1. reaction Ir(cod)(Cp)* → Ir(cyclo[CCH2CH2CHCHCH2CH2CH])(Cp)* + H* on Ir(111) precovered with 5.6 CO per nm², 1.61 nm² cell, cod: 1,5-cyclooctadiene: harmonic transition-state theory on r2SCAN+rVV10//rev-vdW-DF2 (remark: the same calculation in rev-vdW-DF2 missed its lab check on clean surfaces' barriers; any barrier to entering the layer is left out; may be too fast, as any rise to the separated fragments isn't counted) log10(reaction probability per collision from the gas) at 300 °C, site blocking by the layer ignored 0.0
2. the reaction SiH(CH3)3* → SiH(CH3)2* + CH3* on Mo(110) precovered with 10.7 F per nm², 1.12 nm² cell: harmonic transition-state theory on r2SCAN+rVV10//rev-vdW-DF2 (remark: the same calculation in rev-vdW-DF2 missed its lab check on clean surfaces' barriers; the layer has a lower arrangement that the search missed; the layer rearranges into a higher form than its reference, and a lower one may exist; only an estimate, as no saddle converged; may be too fast, as any rise to the separated fragments isn't counted) log10(reaction probability per collision from the gas) at 300 °C, site blocking by the layer ignored -5.3
3. HCHO* → CH2* + O* step on an Rh(111) slab with 2.5 Me-amd per nm² already adsorbed, 1.57 nm² cell, Me-amd: N,N'-dimethylacetamidinate: harmonic transition-state theory on RPBE//rev-vdW-DF2 (remark: any barrier to entering the layer is left out) log10(reaction probability per collision from the gas) at 300 °C, site blocking by the layer ignored -12.7
4. (CH3)3CNH2* → CH3C(CH2)(CH3)NH2* + H* on Ru(0001) with 1.3 2,4-dimethylpentadienyl ligands per nm² preadsorbed, 1.59 nm² cell, dmpd: 2,4-dimethylpentadienyl: harmonic transition-state theory on RPBE//rev-vdW-DF2 (remark: any barrier to entering the layer is left out; may be too fast, as any rise to the separated fragments isn't counted) log10(reaction probability per collision from the gas) at 300 °C, site blocking by the layer ignored -12.1